{"compound": "α-cristobalite SiO₂(101) with a single-silanol density of 4.9 nm⁻²", "system": "reaction O-AlMe2* + H2O2 → O-AlMe(OOH)* + CH4 (co-reactant's ligand exchange; following O-H* + AlMe3 → O-AlMe2* + CH4; the grafted Al is bonded to one O and one OH of the surface), 1.63 nm² cell", "method": "r2SCAN+rVV10", "lower bound on the magnitude of the TS imaginary frequency [cm-1]": 1161}